formula, space group, case, theory, remark, result
tetragonal Sr4Sb2N, I4/mmm, "(100) facet, 5.0 Å film", r2SCAN+SOC, doubtful: it includes the strain energy of another functional's geometry, surface energy γ 0.6 J m-2
hexagonal Sn6Fe6Hf, P6/mmm, "(10-11) facet, 4.1 Å film", MACE-MPA-0 (machine-learned potential), not the ground state, surface energy γ 1.0 J m-2
trigonal Cu4NiCo5, P3m1, -, r2SCAN-L, doubtful: it includes the strain energy of another functional's geometry, E_form 0.1 eV atom⁻¹
trigonal ordered Ga0.5Al1.5NP, P3m1, "(11-20) facet, 5.2 Å film", HISS, -, electron affinity (EA) 3.5 eV